Computed values

We ran DFT-HSE06 on an Si₂=S• centre in place of the Si₂=N• dangling bond near the interface of Si3N4 on Si(001) (distance from interface 1 into the amorphous Si3N4: 0.4 Å) (remark: one site in one model; its depth differs with its charge) and found that its total spin moment in charge state +1 is 1 μB, its length of the shortest bond formed by the S atom, with N, charge state +1 is 1.779 Å, its Q(S) from IAO analysis, charge state +1 is 0.05 e and its largest atomic Hirshfeld spin population, on Si, charge state +1 is 0.46 μB.
We ran DFT-HSE06 on a silicon vacancy near the interface of SiO2 with the (001) surface of relaxed Si0.25Ge0.75 (0.2 Å deep in the a-SiO2 layer measured from interface 1, bonded to 2 O and 2 Si) (remark: one site in one model; the defect moves or rebonds away from this site) and found that its total spin moment in charge state -2 is 0.00 μB and its minimum O-Si distance across the vacancy (q = -2) is 1.61 Å.
We ran DFT-HSE06 on gallium vacancy near the heterointerface of pseudomorphic Al0.25Ga0.75N grown on GaN(0001) (1.0 Å inside Al0.25Ga0.75N, measured from interface 2 with the N-polar (000-1) face of GaN, bonded to 4 N) (remark: one site in one model; the defect moves or rebonds away from this site) and found that its total spin moment in charge state +3 is 0.00 μB and its closest N–N distance across the vacancy at charge +3 is 1.26 Å.
We ran DFT-HSE06 on H_i in the interfacial region of Al2O3 on Si(001) (0.8 Å into amorphous Al2O3 from interface 2 (lower Si(001)/Al2O3 interface), bonded to 1 O at charge +1 and to 1 Si at charge -1) (remark: one site in one model; its depth differs with its charge) and found that its total spin moment in charge state -1 is 0.00 μB, its length of the shortest bond formed by the H atom, with Si, charge state -1 is 1.498 Å and its Q(H) from IAO analysis, charge state -1 is -0.12 e.
We ran DFT-HSE06 on an adjacent Co-on-W and O-on-Se substitution pair in suspended monolayer 2H-WSe2 (remark: such sites, shapes and spins missed their lab check) and found that its N_↑ − N_↓ (q = +1) is 2 μB, its shortest Co–O bond length, charge state +1 is 2.25 Å, its net Bader charge of Co in the +1 charge state is 0.83 e, its shortest O–W bond length, charge state +1 is 1.99 Å, its net Bader charge of O in the +1 charge state is -1.14 e and its N_↑ − N_↓ (q = 0) is 3 μB.
When the S-for-N substitution at a threefold N bonded to three Ga, close to the Al2O3-on-GaN(0001) interface (N-face GaN(000-1)/Al2O3, interface no. 2, 1.2 Å on the GaN side) is calculated with DFT-HSE06 (remark: one site in one model), the total spin moment in charge state 0 is 0.00 μB, the length of the shortest bond formed by the S atom, with Ga, charge state 0 is 2.264 Å and the Q(S) from IAO analysis, charge state 0 is -0.20 e.
We ran DFT-HSE06 on a germanium vacancy (V_Ge) in the vicinity of the Ge(001)-SiO2 interface (3.4 Å into the Ge from interface 1, at a site bonded to 4 Ge) (remark: one site in one model) and found that its total spin moment in charge state -4 is 0.00 μB and its closest Ge–Ge distance across the vacancy at charge -4 is 3.12 Å.
We ran DFT-HSE06 on complex of one oxygen vacancy and 2 fluorine atoms near the m-HfO2(001)/a-SiO2 interface (at a depth of 1.5 Å in monoclinic HfO2 from interface 1) (remark: one site in one model) and found that its total spin moment in charge state -1 is 1 μB and its largest atomic Hirshfeld spin population, on Hf, charge state -1 is 0.58 μB.
When defect complex of an indium vacancy and an added hydrogen atom near the a-HfO2/a-In2O3 heterointerface (distance from interface 1 into the amorphous In2O3: 0.8 Å) is calculated with DFT-HSE06 (remark: one site in one model), the total spin moment in charge state -2 is 0.00 μB, the length of the shortest bond formed by the H atom, with O, charge state -2 is 0.971 Å and the Q(H) from IAO analysis, charge state -2 is 0.41 e.
We ran DFT-HSE06 on a germanium vacancy (V_Ge) in the vicinity of the Ge(001)-GeO2 interface (2.1 Å into the Ge from interface 1, at a site bonded to 4 Ge) (remark: one site in one model; the defect moves or rebonds away from this site) and found that its total spin moment in charge state -1 is 1 μB, its closest Ge–Ge distance across the vacancy at charge -1 is 2.50 Å and its largest atomic Hirshfeld spin population, on Ge, charge state -1 is 0.43 μB.
We ran DFT-HSE06 on interstitial H near the Al2O3/InAs(001) interface, the InAs being In-terminated (2.1 Å into the InAs from interface 2, the lower cation-terminated (001) face of InAs against Al2O3, bonded to 1 As at charge +1, bonded to 1 In at charge -1) (remark: one site in one model; a charge may be bound only by the small cell) and found that its total spin moment in charge state 0 is 1 μB, its length of the shortest bond formed by the H atom, with As, charge state 0 is 1.631 Å, its Q(H) from IAO analysis, charge state 0 is -0.02 e and its largest atomic Hirshfeld spin population, on In, charge state 0 is 0.23 μB.
We ran DFT-HSE06 on an O vacancy with added H near the interface of amorphous Al2O3 on amorphous SiO2 (2.1 Å into the amorphous Al2O3 from interface 1) (remark: one site in one model; the defect moves or rebonds away from this site) and found that its total spin moment in charge state -1 is 0.00 μB, its length of the shortest bond formed by the H atom, with Al, charge state -1 is 1.581 Å and its Q(H) from IAO analysis, charge state -1 is -0.20 e.
When Ga on the As sublattice near the interface of an In0.5Ga0.5As film pseudomorphic to InP(001) (depth in In0.5Ga0.5As = 1.0 Å relative to interface 1, first-shell neighbours 1×Ga, 3×In) is calculated with DFT-HSE06 (remark: one site in one model), the total spin moment in charge state 0 is 0.00 μB, the distance from the Ga atom to its nearest bonded neighbour, Ga, charge state 0 is 2.408 Å and the Q(Ga) from IAO analysis, charge state 0 is -0.24 e.
When a near-interface O interstitial at SiO2 on GaN(1-100) (0.7 Å deep in a-SiO2 from interface 1, coordination 2 Ga + 1 Si (q = +2), 1 Ga + 1 Si (q = -2)) is calculated with DFT-HSE06 (remark: one site in one model; the defect moves or rebonds away from this site), the total spin moment in charge state +2 is 2 μB, the length of the shortest bond formed by the O atom, with Si, charge state +2 is 1.676 Å, the Q(O) from IAO analysis, charge state +2 is -0.80 e and the largest atomic Hirshfeld spin population, on N, charge state +2 is 1.08 μB.
We ran DFT-HSE06 on interstitial H near the interface of amorphous Y2O3 on amorphous SiO2 (5.6 Å into the amorphous Y2O3 from interface 2, bonded to 1 O + 1 Y at charge +1, bonded to 4 Y at charge -2) (remark: one site in one model; its depth differs with its charge) and found that its total spin moment in charge state -1 is 0.00 μB, its length of the shortest bond formed by the H atom, with Y, charge state -1 is 2.242 Å and its Q(H) from IAO analysis, charge state -1 is -0.34 e.
When a regular Hf atom (as a self-trapping site) near the interface of amorphous HfO2 on amorphous In3GaZn2O8 (site in the amorphous HfO2 film, 2.4 Å off interface 1, CN = 6 (O)) is calculated with DFT-HSE06 (remark: one site in one model), the total spin moment in charge state 0 is 0.00 μB.
When C interstitial defect in the vicinity of the nitrided SiO2/4H-SiC{0001} polar-face interface (5.9 Å into the 4H-SiC from interface 1, the Si face, (0001), of 4H-SiC against nitrided SiO2, bonded to 1 C + 2 Si at charge +2, bonded to 1 C + 3 Si at charge -2) is calculated with DFT-HSE06 (remark: one site in one model), the total spin moment in charge state 0 is 2 μB, the distance from the C atom to its nearest bonded neighbour, C, charge state 0 is 1.370 Å, the Q(C) from IAO analysis, charge state 0 is -0.64 e and the largest atomic Hirshfeld spin population, on C, charge state 0 is 0.56 μB.
When near-interface H interstitial in the m-ZrO2(001)/a-SiO2 stack (0.4 Å deep in the amorphous SiO2 measured from interface #1, number of bonds: 1 to O for charge +1 e, 2 to Zr for charge -1 e) is calculated with DFT-HSE06 (remark: one site in one model), the total spin moment in charge state +1 is 0.00 μB, the length of the shortest bond formed by the H atom, with O, charge state +1 is 0.964 Å and the Q(H) from IAO analysis, charge state +1 is 0.41 e.
When an O vacancy near an interface of the Hf0.5Zr0.5O2/SiO2/Si(001) stack (2.6 Å into amorphous SiO2 from interface 4, the lower (001) face of Si against SiO2, site bonded to 2 Si) is calculated with DFT-HSE06 (remark: one site in one model), the total spin moment in charge state +1 is 1 μB, the closest Si–Si distance across the vacancy at charge +1 is 4.92 Å and the largest atomic Hirshfeld spin population, on Si, charge state +1 is 0.64 μB.
When a regular Si-Si bond with added NH near the interface of SiO2 on Si0.75Ge0.25(001) strained to Si (1.6 Å into the Si0.75Ge0.25 from interface 1) is calculated with DFT-HSE06 (remark: one site in one model), the total spin moment in charge state 0 is 0.00 μB.
We ran DFT-HSE06 on interstitial Si near the interface of Si4O5N2 on Si(001) (1.6 Å into the Si from interface 1, bonded to 5 Si at charge +2, bonded to 4 Si at charge -1) (remark: one site in one model; the defect moves or rebonds away from this site) and found that its total spin moment in charge state 0 is 0.00 μB, its distance from the Si atom to its nearest bonded neighbour, Si, charge state 0 is 2.303 Å and its Q(Si) from IAO analysis, charge state 0 is 0.09 e.
When one N atom on free-standing monolayer h-BN with a four-atom hole (one N and its three neighbours) whose 6 rim atoms are replaced by O (at the transition state for permeation) is calculated with RPBE-D3(0) on r²SCAN+rVV10 geometries (remark: changing places with one of the sheet's atoms may be far easier), the M_tot (spin) is 3 μB.
When a SH-treated Si dangling bond (N3 back-bonded) near the Si3N4/GaN interface on the polar faces (a-Si3N4/GaN(000-1) N-face, interface 2, 1.0 Å into the a-Si3N4) is calculated with DFT-HSE06 (remark: one site in one model; the passivant also bonds to other atoms; the passivant doesn't stay bonded at the defect; the defect moves or rebonds away from this site), the total spin moment in charge state +2 is 0.00 μB.
When a Si vacancy with added 3 H near the interface of HfO2/SiO2 on Si(001) (3.0 Å below the upper SiO2/Si(001) interface (interface 1), in the Si) is calculated with DFT-HSE06 (remark: one site in one model), the total spin moment in charge state +1 is 0.00 μB.
When a missing W atom near the interface between an amorphous HfO2 overlayer and monolayer WSe2 (in monolayer WSe2, 3.2 Å from interface 1, coordinated by 6 Se) is calculated with HSE06+D3(BJ) (remark: one site in one model; the defect moves or rebonds away from this site), the total spin moment in charge state +3 is 1 μB, the closest Se–Se distance across the vacancy at charge +3 is 3.01 Å and the largest atomic Hirshfeld spin population, on Se, charge state +3 is 0.50 μB.
We ran DFT-HSE06 on N replacing O, plus added F, near the interface of an amorphous SiO2 layer on amorphous InGaZnO4 (distance from interface 1 into the amorphous InGaZnO4: 3.0 Å) (remark: one site in one model) and found that its total spin moment in charge state -2 is 0.00 μB.
When fluorine interstitial close to the amorphous Al2O3/amorphous InGaZnO4 interface (on the amorphous InGaZnO4 side of interface 2 at 6.3 Å, 2 In neighbours in the +1 state and 2 In + 1 Zn in the -1 state) is calculated with DFT-HSE06 (remark: one site in one model), the total spin moment in charge state 0 is 1 μB, the length of the shortest bond formed by the F atom, with In, charge state 0 is 2.195 Å, the Q(F) from IAO analysis, charge state 0 is -0.54 e and the largest atomic Hirshfeld spin population, on O, charge state 0 is 0.54 μB.
When an Al vacancy in the near-interface region of Si3N4 on polar-face Al0.25Ga0.75N (5.8 Å into the Al0.25Ga0.75N from interface 1, the metal face, (0001), of Al0.25Ga0.75N against Si3N4, site bonded to 4 N) is calculated with DFT-HSE06 (remark: one site in one model; the defect moves or rebonds away from this site), the total spin moment in charge state +4 is 1 μB, the closest N–N distance across the vacancy at charge +4 is 1.26 Å and the largest atomic Hirshfeld spin population, on N, charge state +4 is 0.73 μB.
We ran DFT-HSE06 on substitutional P on an In site near the Al2O3/InP(001) interface with In-terminated InP (8.6 Å into the InP from interface 2, the lower cation-terminated (001) face of InP against Al2O3, at a site bonded to 4 P) (remark: one site in one model) and found that its total spin moment in charge state -1 is 1 μB, its distance from the P atom to its nearest bonded neighbour, P, charge state -1 is 2.280 Å, its Q(P) from IAO analysis, charge state -1 is 0.01 e and its largest atomic Hirshfeld spin population, on P, charge state -1 is 0.30 μB.
When interstitial O near the interface of amorphous HfO2 on amorphous InGaZn4O7 (0.1 Å into the amorphous InGaZn4O7 from interface 2, bonded to 2 O at charge +2, bonded to 1 Ga + 1 Hf + 1 Zn at charge -2) is calculated with DFT-HSE06 (remark: one site in one model), the total spin moment in charge state +2 is 0.00 μB, the distance from the O atom to its nearest bonded neighbour, O, charge state +2 is 1.414 Å and the Q(O) from IAO analysis, charge state +2 is 0.00 e.
When an interfacial N dangling bond backed by two Ga and one Al, with F added, in SiO2 on the polar faces of Al0.25Ga0.75N (N-face Al0.25Ga0.75N(000-1)/SiO2, interface no. 2, 1.1 Å on the Al0.25Ga0.75N side) is calculated with DFT-HSE06 (remark: one site in one model), the total spin moment in charge state 0 is 0.00 μB, the length of the shortest bond formed by the F atom, with N, charge state 0 is 1.429 Å and the Q(F) from IAO analysis, charge state 0 is -0.19 e.
When platinum adatom on free-standing single-layer 1T-HfSe2 is calculated with DFT-HSE06 (remark: such sites, shapes and spins missed their lab check), the N_↑ − N_↓ (q = +2) is 2 μB, the shortest Pt–Se bond length, charge state +2 is 2.42 Å, the perpendicular height of the Pt atom above the sheet's outermost atomic plane for q = +2 is 0.36 Å, the net Bader charge of Pt in the +2 charge state is -0.40 e, the N_↑ − N_↓ (q = +1) is 1 μB and the shortest Pt–Se bond length, charge state +1 is 2.41 Å.